crystal  system  theory  remark  relative change in theoretical tensile strength from the clean GB [%]
bismuth substituted into the Σ9 (221)[1-10] symmetric tilt grain boundary of fcc copper  one Bi atom per 0.39 nm² of GB area, tension normal to the GB at 0 K, lateral lattice parameters fixed, 80-site bicrystal, minimum width 5.1 Å, GB spacing 12 Å  GGA-PBEsol  not checked against measurements; the boundary with Bi gave way in part first, so it may depend much on the loading steps; too small to tell from the scatter between runs  -8.6